{"formula": "zinc-blende ZnTe", "case": "substitutional phosphorus impurity at the tellurium site adjacent to a missing tellurium atom (P_Te–v_Te), charge +1, Cs symmetry, local vibrational mode: the 2nd highest of 4", "xc": "r²SCAN", "harmonic vibrational wavenumber [1/cm]": 351, "harmonic vibrational frequency (64-site supercell, single k-point) [1/cm]": 353}
{"formula": "HfO2", "sg": "Pca21", "case": "Ta on Hf's site next to interstitial H, charge -2, C1 symmetry, local vibrational mode: the highest of 3", "xc": "RPBE at r²SCAN's lattice", "harmonic vibrational wavenumber [1/cm]": 1891}
{"formula": "(2×1)-reconstructed Si(100) surface with each dimer atom capped by a single H", "case": "band of the bend of SiH bonded to three Si (8 modes per cell) at the reacting site before the step Si-H* + Hf(OMe)4 → Si-Hf(OMe)3* + MeOH, in-plane cell area of 1.2 nm²", "xc": "PBEsol", "intensity-weighted band center in the harmonic approximation [1/cm]": 584}
{"formula": "bare molybdenum (110) substrate", "case": "band of the C-C stretch of C bonded to three C and Mo (mixed with the bend of CH bonded to two C and three Mo; one mode per cell) at the reacting site after the step Pt(MeCp)Me3 → Pt(MeCp)Me2* + Me*, in-plane cell area of 1.1 nm²", "xc": "r²SCAN+rVV10", "remark": "such values missed their lab check in r2SCAN+rVV10; other bonds also changed, which the equation doesn't show; the product may have lower forms", "ω_harm [1/cm]": 824}
{"formula": "zinc-blende SiGe", "case": "substitutional boron impurity at the germanium site adjacent to a substitutional phosphorus impurity at the germanium site (B_Ge–P_Ge), an ordered alloy, charge 0, Cs symmetry, local vibrational mode: the 7th highest of 10, in a phonon gap", "xc": "r²SCAN", "remark": "its lab check passed, but had no case like this", "harmonic vibrational wavenumber [1/cm]": 290, "harmonic vibrational frequency with the defect's ¹¹B replaced by ¹⁰B [1/cm]": 292}
{"formula": "α-cristobalite SiO2(101) surface with 4.9 single silanol groups per nm²", "case": "gain peak (mostly the O-H stretch of weakly hydrogen-bonded OH bonded to Si; the lower in wavenumber of 2 such) in the infrared difference spectrum (after less before, reacting groups only, field normal to the surface, 20 cm-1 line width) of the step La-O-H* + HfCl4 → La-O-HfCl3* + HCl (earlier: LaCp3 binds at O-H and loses Cp as CpH, then H2O replaces the grafted group's Cp with OH, releasing CpH (twice)), in-plane cell area of 1.6 nm²", "xc": "r²SCAN+rVV10", "remark": "such values missed their lab check in r2SCAN+rVV10; other bonds also changed, which the equation doesn't show; the product may have lower forms", "ω_harm [1/cm]": 3690}
{"formula": "amorphous InGaZnO4 with 6.9 OH/nm²", "case": "band of the bend of OH bonded to Ga and In (the 2nd highest in wavenumber of 4 such; one mode per cell) at the reacting site before the step O-SiH2(NEt2)* + H2O → O-SiH2(OH)* + HNEt2 (earlier: SiH2(NEt2)2 binds at O-H and loses NEt2 as HNEt2), in-plane cell area of 1.2 nm²", "xc": "rev-vdW-DF2", "remark": "such values missed their lab check in r2SCAN+rVV10; one small patch, and a learned potential made the glass", "ω_harm [1/cm]": 1026}
{"formula": "wurtzite GaN", "sg": "P63mc", "case": "Ca on Ga's site next to interstitial Be, charge +1, C1 but nearly Cs symmetry, local vibrational mode: the 2nd highest of 9 found about its light atoms", "xc": "r²SCAN", "remark": "further local modes may be missing", "harmonic vibrational wavenumber [1/cm]": 825}